DFT results

| Compound | Space group | System | Theory | Result |
|---|---|---|---|---|
| orthorhombic La2SiP | Cmcm | - | r²SCAN | crystallographic density Dx 5.11 g/cm3; formation energy ΔEcp relative to the most competing phases 11 meV atom⁻¹; crystal binding energy relative to isolated atoms 5.29 eV/atom; density of states at the Fermi energy 0.44 per eV per atom |
| Ca5Zn3 | I4/mcm | - | r²SCAN | crystallographic density Dx 2.80 g/cm3; formation energy ΔEcp relative to the most competing phases -2 meV atom⁻¹; crystal binding energy relative to isolated atoms 2.05 eV/atom; density of states at the Fermi energy 0.89 per eV per atom |
| HfZr2C2 | C2/m | - | r²SCAN | crystallographic density Dx 8.27 g/cm3; formation energy ΔEcp relative to the most competing phases 3 meV atom⁻¹; crystal binding energy relative to isolated atoms 7.49 eV/atom; density of states at the Fermi energy 0.37 per eV per atom |
| rhombohedral Pd4Au3 | R-3m | - | PBEsol | crystallographic density Dx 15.44 g/cm3; formation energy ΔEcp relative to the most competing phases 73 meV atom⁻¹; density of states at the Fermi energy 1.32 per eV per atom |
| monoclinic CuPdS2 | P21/c | - | r²SCAN | crystallographic density Dx 5.87 g/cm3; formation energy ΔEcp relative to the most competing phases 277 meV atom⁻¹; crystal binding energy relative to isolated atoms 3.58 eV/atom; density of states at the Fermi energy 0.13 per eV per atom |
| tetragonal Ir2InGa2 | P4/nmm | - | r²SCAN | crystallographic density Dx 12.38 g/cm3; formation energy ΔEcp relative to the most competing phases 170 meV atom⁻¹; crystal binding energy relative to isolated atoms 4.71 eV/atom; density of states at the Fermi energy 0.46 per eV per atom |
| rhombohedral ordered Mg0.5Zn0.5Te0.5Se0.5 | R3m | - | r2SCAN+rVV10 | crystallographic density Dx 4.51 g/cm3; formation energy ΔEcp relative to the most competing phases 38 meV atom⁻¹; crystal binding energy relative to isolated atoms 3.14 eV/atom |
| La3BiO6 | R-3 | no spin | r²SCAN | crystallographic density Dx 6.61 g/cm3; crystal binding energy relative to isolated atoms 6.17 eV/atom |
| hexagonal RbIn2As2 | P63/mmc | - | r2SCAN+rVV10 | crystallographic density Dx 5.01 g/cm3; formation energy ΔEcp relative to the most competing phases 69 meV atom⁻¹; crystal binding energy relative to isolated atoms 2.86 eV/atom; density of states at the Fermi energy 0.20 per eV per atom |
| BaLaRh4 | F-43m | - | r²SCAN | crystallographic density Dx 9.85 g/cm3; formation energy ΔEcp relative to the most competing phases 10 meV atom⁻¹; crystal binding energy relative to isolated atoms 5.06 eV/atom; density of states at the Fermi energy 0.74 per eV per atom |
| tetragonal Y3Pd2 | P4/mbm | - | r2SCAN+rVV10 | crystallographic density Dx 6.70 g/cm3; formation energy ΔEcp relative to the most competing phases 22 meV atom⁻¹; crystal binding energy relative to isolated atoms 5.09 eV/atom; density of states at the Fermi energy 0.69 per eV per atom |
| rhombohedral Ta2Mo2O11 | R-3m | - | r2SCAN+D4 | crystallographic density Dx 5.23 g/cm3; formation energy ΔEcp relative to the most competing phases 1 meV atom⁻¹ |
| Zn3Se2S | Cc | - | r²SCAN | crystallographic density Dx 4.94 g/cm3; formation energy ΔEcp relative to the most competing phases 5 meV atom⁻¹; crystal binding energy relative to isolated atoms 2.95 eV/atom |
| cubic Pd7Cu | Fm-3m | - | r²SCAN | crystallographic density Dx 11.53 g/cm3; formation energy ΔEcp relative to the most competing phases 0 meV atom⁻¹; crystal binding energy relative to isolated atoms 4.10 eV/atom; density of states at the Fermi energy 1.20 per eV per atom |
| orthorhombic Lu3Pt2Ga9 | Imm2 | - | r²SCAN | crystallographic density Dx 10.13 g/cm3; formation energy ΔEcp relative to the most competing phases 43 meV atom⁻¹; crystal binding energy relative to isolated atoms 4.24 eV/atom; density of states at the Fermi energy 0.32 per eV per atom |
| hexagonal Sc5Pd3 | P63/mcm | - | r²SCAN | crystallographic density Dx 5.75 g/cm3; formation energy ΔEcp relative to the most competing phases 35 meV atom⁻¹; crystal binding energy relative to isolated atoms 4.74 eV/atom; density of states at the Fermi energy 0.86 per eV per atom |